Simulation summary

crystal  symmetry  theory  net magnetization [μB/atom]
K2TeO3  P-3  r2SCAN+rVV10  0.00